wurtzite GaN (space group P63mc), Cd on Ga's site, charge 0, spin 1/2, about Cs symmetry, nucleus: Cd with 4 N at 2.14 to 2.26 Å, part of the defect, 2.26 Å from the atom with the most spin by hybrid DFT (HSE06) (remark: the isotropic part lacks core polarization) => principal component of the ¹¹¹Cd A tensor smallest in absolute value 326 MHz, cadmium-111 principal hyperfine constant of middle magnitude 468 MHz, cadmium-111 principal hyperfine constant largest in magnitude 469 MHz